Simulation summary

r²SCAN+rVV10 gives a substrate-free ZrO$_2$ film with a thickness of 8 cation layers, cut parallel to the (101) plane of the polar Pca21 crystal (clean slab at +3% equibiaxial strain, polar axis along [001]) (remark: not checked against measurements; includes the effect of the field from its faces' net charge; it may have no barrier to the lower form; only metastable) an excess normal force per unit width per face along the 5.21 Å cell edge (positive in tension) of -5.39 N/m, a surface excess stress per side of the slab, at right angles to the 5.21 Å cell axis (negative if compressive) of -1.30 N/m and an excess shear stress abs(σ$_{12}$) per slab surface (axis 1 along the 5.21 Å lattice vector) of 0.34 N/m.

r²SCAN+rVV10 gives a vacuum-separated Hf$_{0.5}$Zr$_{0.5}$O$_2$ (101) slab containing 3 cation layers and constructed from the monoclinic structure (space group P21/c) (layered order with Hf and Zr each on every other plane, no surface passivation) (remark: not checked against measurements; the film left that phase as it relaxed, and what it became depends on the search) an excess normal force per unit width per face along the 5.21 Å cell edge (positive in tension) of -0.40 N/m, a surface excess stress per side of the slab, at right angles to the 5.21 Å cell axis (negative if compressive) of 0.24 N/m and an excess shear stress abs(σ$_{12}$) per slab surface (axis 1 along the 5.21 Å lattice vector) of 0.36 N/m.